DFT results

TaAsTe in Immm was studied in r2SCAN meta-GGA, where its elastic constant (C11) equals 148 GPa, its elastic constant (C12) equals 52.4 GPa, its elastic constant (C13) equals 90.8 GPa, its elastic constant (C22) equals 167 GPa, its elastic constant (C23) equals 72.3 GPa and its elastic constant (C33) equals 211 GPa.
Within r2SCAN meta-GGA, monoclinic potassium hydrogen disulfate in P2₁/c is found to have an elastic constant (C11) of 26.3 GPa, an elastic constant (C12) of 9.6 GPa, an elastic constant (C13) of 12.6 GPa, an elastic constant (C22) of 28.7 GPa, an elastic constant (C23) of 13.5 GPa and an elastic constant (C33) of 26.5 GPa.
BaNd2FeS5 in I4/mcm was studied in r2SCAN meta-GGA, where its elastic constant (C11) equals 111 GPa, its elastic constant (C12) equals 47.8 GPa, its elastic constant (C13) equals 41.4 GPa, its elastic constant (C33) equals 117 GPa, its elastic constant (C44) equals 39.0 GPa and its elastic constant (C66) equals 43.0 GPa.
Within r2SCAN meta-GGA, Ba2PN3 in P-1 is found to have an elastic constant (C11) of 119 GPa, an elastic constant (C12) of 40.0 GPa, an elastic constant (C13) of 49.6 GPa, an elastic constant (C22) of 164 GPa, an elastic constant (C23) of 59.0 GPa and an elastic constant (C33) of 160 GPa.
monoclinic C₂H₁₀MgN₈O₄ in P2₁/c was studied in r²SCAN+rVV10, where its elastic constant (C44) equals 9.7 GPa, its elastic constant (C55) equals 6.7 GPa, its elastic constant (C66) equals 31.7 GPa, its elastic constant (C15) equals 8.6 GPa, its elastic constant (C25) equals 14.2 GPa and its elastic constant (C35) equals 4.3 GPa.
Within r2SCAN meta-GGA, monoclinic Sn₄Al₂Y₃ in C2/m is found to have an elastic constant (C11) of 97.0 GPa, an elastic constant (C12) of 36.1 GPa, an elastic constant (C13) of 30.4 GPa, an elastic constant (C22) of 104 GPa, an elastic constant (C23) of 62.4 GPa and an elastic constant (C33) of 92.0 GPa.
Within r2SCAN meta-GGA, WPd6Pt2 in C2/m is found to have an elastic constant (C44) of 112 GPa, an elastic constant (C55) of 101 GPa, an elastic constant (C66) of 113 GPa, an elastic constant (C15) of -3.7 GPa, an elastic constant (C25) of 3.1 GPa and an elastic constant (C35) of -2.5 GPa.
Within r2SCAN meta-GGA, La10Bi8O27 in P1 is found to have an elastic constant (C24) of -7.9 GPa, an elastic constant (C25) of 0.1 GPa, an elastic constant (C26) of 0.2 GPa, an elastic constant (C34) of -4.2 GPa, an elastic constant (C35) of 0.4 GPa and an elastic constant (C36) of 0.2 GPa.
monoclinic OsNa₂O₅ in Cc was studied in r2SCAN meta-GGA, where its elastic constant (C11) equals 67.3 GPa, its elastic constant (C12) equals 26.7 GPa, its elastic constant (C13) equals 25.7 GPa, its elastic constant (C22) equals 68.0 GPa, its elastic constant (C23) equals 16.9 GPa and its elastic constant (C33) equals 36.9 GPa.
Within r2SCAN meta-GGA, monoclinic PZT 75/25 in Cm is found to have an elastic constant (C44) of 60.3 GPa, an elastic constant (C55) of 68.6 GPa, an elastic constant (C66) of 36.3 GPa, an elastic constant (C15) of 8.0 GPa, an elastic constant (C25) of 10.6 GPa and an elastic constant (C35) of 21.2 GPa.
Within r2SCAN meta-GGA, rhombohedral Y₂PS in R3̄m is found to have an elastic constant (C11) of 174 GPa, an elastic constant (C12) of 45.9 GPa, an elastic constant (C13) of 61.1 GPa, an elastic constant (C33) of 148 GPa, an elastic constant (C44) of 78.4 GPa and an elastic constant (C14) of 22.1 GPa.
tetragonal Ga₃ZnCo₄ in P4/mmm was studied in r2SCAN meta-GGA, where its elastic constant (C11) equals 233 GPa, its elastic constant (C12) equals 118 GPa, its elastic constant (C13) equals 113 GPa, its elastic constant (C33) equals 253 GPa, its elastic constant (C44) equals 124 GPa and its elastic constant (C66) equals 127 GPa.
Within r2SCAN meta-GGA, orthorhombic In₃CuSc₂ in Pmm2 is found to have an elastic constant (C11) of 114 GPa, an elastic constant (C12) of 46.1 GPa, an elastic constant (C13) of 43.0 GPa, an elastic constant (C22) of 140 GPa, an elastic constant (C23) of 67.4 GPa and an elastic constant (C33) of 141 GPa.
monoclinic Fe₂Ag₅F₁₂ in C2/m was studied in r²SCAN+U, where its elastic constant (C46) equals 3.9 GPa.
Within r²SCAN+rVV10, alpha-lithium ditellurite is found to have an elastic constant (C11) of 60.3 GPa, an elastic constant (C12) of 16.1 GPa, an elastic constant (C13) of 37.8 GPa, an elastic constant (C22) of 41.5 GPa, an elastic constant (C23) of 25.5 GPa and an elastic constant (C33) of 92.3 GPa.
Within r2SCAN meta-GGA, orthorhombic Ag₂CoSc₃ in Cmmm is found to have an elastic constant (C11) of 144 GPa, an elastic constant (C12) of 60.6 GPa, an elastic constant (C13) of 70.5 GPa, an elastic constant (C22) of 141 GPa, an elastic constant (C23) of 72.0 GPa and an elastic constant (C33) of 126 GPa.
CuAu8Zn2 in C2/m was studied in r2SCAN meta-GGA, where its elastic constant (C11) equals 162 GPa, its elastic constant (C12) equals 137 GPa, its elastic constant (C13) equals 115 GPa, its elastic constant (C22) equals 175 GPa, its elastic constant (C23) equals 135 GPa and its elastic constant (C33) equals 193 GPa.
Within r2SCAN meta-GGA, BaNi2Al3 in Cmcm is found to have an elastic constant (C44) of 76.2 GPa, an elastic constant (C55) of 57.8 GPa and an elastic constant (C66) of 42.2 GPa.
orthorhombic chromium diarsenide in Pnnm was studied in r2SCAN meta-GGA, where its elastic constant (C44) equals 44.4 GPa, its elastic constant (C55) equals 89.1 GPa and its elastic constant (C66) equals 85.1 GPa.
Within r2SCAN meta-GGA, Fe2Pd4Au3 in C2/m is found to have an elastic constant (C46) of 16.6 GPa.
Ca2Fe3O8 in P-1 was studied in r²SCAN+U, where its elastic constant (C44) equals 30.3 GPa, its elastic constant (C55) equals 51.9 GPa, its elastic constant (C66) equals 68.4 GPa, its elastic constant (C14) equals 4.0 GPa, its elastic constant (C15) equals -14.7 GPa and its elastic constant (C16) equals 5.4 GPa.
Within r2SCAN meta-GGA, monoclinic Mo₂Er₂C₃ in C2/m is found to have an elastic constant (C44) of 79.1 GPa, an elastic constant (C55) of 79.7 GPa, an elastic constant (C66) of 90.6 GPa, an elastic constant (C15) of -34.1 GPa, an elastic constant (C25) of 2.6 GPa and an elastic constant (C35) of 1.2 GPa.
Within r2SCAN meta-GGA, tetragonal Pd₂Y₅Sb in I4/mcm is found to have an elastic constant (C11) of 96.9 GPa, an elastic constant (C12) of 56.0 GPa, an elastic constant (C13) of 62.4 GPa, an elastic constant (C33) of 79.5 GPa, an elastic constant (C44) of 38.3 GPa and an elastic constant (C66) of 24.1 GPa.
Within r2SCAN meta-GGA, tetragonal CuPd₃Zr₂ in P4mm is found to have an elastic constant (C11) of 207 GPa, an elastic constant (C12) of 142 GPa, an elastic constant (C13) of 112 GPa, an elastic constant (C33) of 277 GPa, an elastic constant (C44) of 57.3 GPa and an elastic constant (C66) of 94.9 GPa.